Within DFT-r2SCAN, N_i in osmium (Os) (P6_3/mmc) (N at its preferred site, with 4 Os in its coordination shell) is found to have a shortest nitrogen-osmium distance of 1.87 Å and a distance from N to the nearest ideal Os lattice site of 1.51 Å.